First-principles data

[DFT-HSE06] rutile germanium oxide [No. 136], N_{O}-N_{O}, charge +1, spin 1/2, about C1 symmetry, nucleus: O with 3 Ge at 1.87 to 1.92 Å, 2.46 Å from the atom with the most spin (remark: this charge is never the stable one): ¹⁷O isotropic hyperfine coupling constant = 1.21 MHz, ¹⁷O anisotropic HFCC A_aniso (A∥ = A_iso + 2A_aniso) = -11.0 MHz, ¹⁷O C_Q = 7.19 MHz, η_Q = 0.13, net spin within the atom's Voronoi cell = 0.058 electrons, site-projected net spin of p character (PAW sphere) = 0.051 electrons
[DD-PBE0 on HSE06 geometries] monoclinic HfO2 [P21/c], Ca on Hf's site next to interstitial Cu, charge 0, spin 1/2, about C1 symmetry, nucleus: O with 1 Cu at 1.94 Å and 3 Hf at 2.15 to 2.21 Å, 1.94 Å from the atom with the most spin: ¹⁷O isotropic hyperfine coupling constant = -41.2 MHz, ¹⁷O anisotropic HFCC A_aniso (A∥ = A_iso + 2A_aniso) = -15.8 MHz, ¹⁷O C_Q = -3.14 MHz, net spin within the atom's Voronoi cell = 0.087 electrons